DFT results

## diamond cubic Si (Fd-3m), Ag on Si's site, charge -2, spin 1/2, about C1 symmetry, nucleus: Si with 4 Si at 2.36 to 2.37 Å, 7.64 Å from the atom with the most spin
PBEsol on HSE06 geometries results
net spin within the atom's Voronoi cell: 0.024 electrons

## 4H-carborundum (P6_3mc), O in an interstitial position adjacent to a substitutional P impurity at the Si site (O(i)–P(Si)), 4H polytype, charge 0, spin 1/2, on the hexagonal site of Si, about Cs symmetry, nucleus: P with 1 O at 1.59 Å and 3 C at 1.81 to 1.83 Å, part of the defect and with the most spin
r2SCAN on HSE06 geometries results
remark: this charge is never the stable one
net spin within the atom's Voronoi cell: 0.303 electrons